1. C4 Hf5 N2 Zr1 (C2/m): BEEF-vdW average DOS within approximately ±0.4 eV of the Fermi level 0.168 states/eV per atom
2. BaSrAg2BiSb (Imm2): LDA average DOS within approximately ±0.4 eV of the Fermi level 0.102 states/eV per atom
3. Ge3 Pd2 Sc2 (Cmcm): PBEsol average DOS within approximately ±0.4 eV of the Fermi level 0.456 states/eV per atom
4. Al1 Co4 Fe2 In1 (P4/nmm): r2SCAN average DOS within approximately ±0.4 eV of the Fermi level 0.522 states/eV per atom, electron spin polarization in an energy window around EF -31.22 %, maximum site-projected spin moment 3.005 μB
5. Al1 As1 Ba1 O8 P1 (P3m1), +3.6% shear strain between [1-100] and [0001]: PBEsol average DOS within approximately ±0.4 eV of the Fermi level 0.525 states/eV per atom, strain energy 1.526 meV per atom, shear stress 0.997 GPa
6. lithium vanadium disulfide (LiVS₂) (C2/m): LDA (VWN) average DOS within approximately ±0.4 eV of the Fermi level 0.577 states/eV per atom, maximum site-projected spin moment 0.660 μB
7. CuCoSnTe4 (Imma): PBEsol average DOS within approximately ±0.4 eV of the Fermi level 0.515 states/eV per atom, polycrystalline shear modulus in the Voigt-Reuss-Hill approximation 23.48 GPa, Hill-averaged Young's modulus 62.84 GPa, Poisson's ratio (Voigt–Reuss–Hill average) 0.338, longitudinal wave speed cL in a polycrystal 3.684 km/s, polycrystalline shear wave velocity 1.823 km/s
8. Mo2 O7 Y2 (Fd-3m), -0.8% uniaxial strain along [001]: PBEsol average DOS within approximately ±0.4 eV of the Fermi level 0.304 states/eV per atom, electron spin polarization in an energy window around EF 82.77 %, maximum site-projected spin moment 1.071 μB, strain energy 0.614 meV per atom, uniaxial stress σ (positive in tension) -1.918 GPa
9. Ge4 Hg1 Ir8 Li3 (I4/mmm): PBEsol (remark: doubtful) average DOS within approximately ±0.4 eV of the Fermi level 0.259 states/eV per atom
10. As3 Ga7 N2 Sb2 (R3m), at 2 GPa: r2SCAN average DOS within approximately ±0.4 eV of the Fermi level 0.118 states/eV per atom
11. Co1 Ga1 Ni1 Ta1 (F-43m): HSE06 average DOS within approximately ±0.4 eV of the Fermi level 0.632 states/eV per atom
12. VSb3Se8 (R-3m): vdW-DF2 average DOS within approximately ±0.4 eV of the Fermi level 0.630 states/eV per atom, electron spin polarization in an energy window around EF 9.78 %, maximum site-projected spin moment 1.062 μB
13. Au6 Sn5 (C2/c), +0.75% biaxial strain in the (001) plane: PBEsol (remark: doubtful: the k-mesh, or the interpolation on it, may be too coarse) average DOS within approximately ±0.4 eV of the Fermi level 0.380 states/eV per atom
14. SiCoGe (Pnma), -1% uniaxial strain along [010]: PBEsol average DOS within approximately ±0.4 eV of the Fermi level 0.577 states/eV per atom, strain energy 0.694 meV per atom, uniaxial stress σ (positive in tension) -1.535 GPa
15. In1 Pu2 Si1 (P4/mmm): r2SCAN (remark: not the ground state) average DOS within approximately ±0.4 eV of the Fermi level 1.396 states/eV per atom, maximum site-projected spin moment 5.286 μB
16. Sn5Ge10Pb (P3m1), -1% biaxial strain in the (0001) plane: r2SCAN average DOS within approximately ±0.4 eV of the Fermi level 0.106 states/eV per atom, avg. in-plane stress (+ = tension) -1.280 GPa
17. Al2 C2 Ta1 Ti3 (P-3m1), on the lattice of Hf3TaAl2C2: PBEsol average DOS within approximately ±0.4 eV of the Fermi level 0.396 states/eV per atom
18. Fe3CoNi12 (P4/mmm): r2SCAN+rVV10 average DOS within approximately ±0.4 eV of the Fermi level 0.726 states/eV per atom, electron spin polarization in an energy window around EF -61.66 %, maximum site-projected spin moment 3.202 μB
19. Mo3Co4Ni5 (P4/mmm), -2.25% uniaxial strain along [110], other dimensions held: r2SCAN average DOS within approximately ±0.4 eV of the Fermi level 1.222 states/eV per atom, strain energy 8.174 meV per atom, uniaxial stress σ (positive in tension) -10.38 GPa
20. F6 Ni1 Ta1 (P4/mmm), P4/mmm order with 33% unlike pairs: LDA average DOS within approximately ±0.4 eV of the Fermi level 0.755 states/eV per atom, electron spin polarization in an energy window around EF -49.20 %, maximum site-projected spin moment 1.465 μB
21. IrNi3Ag6Al2 (P3m1), on the lattice of IrNi3Cu6Al2: BEEF-vdW average DOS within approximately ±0.4 eV of the Fermi level 0.474 states/eV per atom
22. ordered ZrS₀.₅Se₁.₅ (Pmm2): EV93 average DOS within approximately ±0.4 eV of the Fermi level 0.354 states/eV per atom
23. V3MnGa2C2 (P-6m2): optPBE-vdW average DOS within approximately ±0.4 eV of the Fermi level 0.611 states/eV per atom, electron spin polarization in an energy window around EF 3.41 %, maximum site-projected spin moment 2.335 μB
24. Nb1 S7 Se1 W3 (P3m1), +1.5% biaxial strain in the (0001) plane: SCAN average DOS within approximately ±0.4 eV of the Fermi level 0.203 states/eV per atom